Computed values

When Sc4CoCu3 [P4/mmm, #123] is calculated with r2SCAN, the nearest-neighbour Sc–Co distance is 2.74 Å and the nearest-neighbour Sc–Cu distance is 2.80 Å. When Sb-121 Mossbauer data on AcFeSbO6 [P-31c, #163] is calculated with r2SCAN, the Sb Mössbauer isomer shift with respect to InSb is 7.86 mm/s, the quadrupole coupling eQV_zz at the Sb site is -2.96 mm/s, the V_zz at the Sb nucleus is 6.76 ×10²¹ V/m² and the η_Q(Sb) is 0.59.